Simulation summary

compound  case  functional  remark  C_Q(⁶⁷Zn) [MHz]
amorphous indium-zinc oxide (1:3 In:Zn)  Zn atom (bonded to 4 O; 3.96 Å from the defect) at an O vacancy (charge 0; the missing O was bonded to 3 In and 1 Zn; nearest metals In at 1.8 Å, In at 2.0 Å, Zn at 2.5 Å, In at 2.7 Å and In at 3.5 Å)  HSE06 on r²SCAN geometries  such values missed their lab check; a learned potential made the glass; it may ionize in a larger cell; the sign means little, as η is near 1  23.4
amorphous indium-zinc oxide (1:5 In:Zn)  Zn atom (bonded to 5 O; 3.39 Å from the defect) at interstitial H (charge -1; as H on metal; nearest metals Zn at 1.7 Å, Zn at 1.7 Å, Zn at 2.9 Å, Zn at 3.1 Å and Zn at 3.2 Å)  LAK on r²SCAN geometries  such values missed their lab check; a learned potential made the glass; usually not the lowest form at this charge  25.0
amorphous gallium-zinc oxide (1:2 Ga:Zn)  Zn atom (bonded to 4 O; 2.60 Å from the defect) at interstitial H (charge -1; as a hydroxyl; nearest metals Zn at 2.5 Å, Ga at 2.5 Å, Zn at 2.6 Å, Ga at 2.7 Å and Zn at 2.8 Å)  LAK on r²SCAN geometries  such values missed their lab check; a learned potential made the glass; it may ionize in a larger cell; metals trap two of the electrons, and in HSE06 such forms are almost never as stable as charge +1  13.8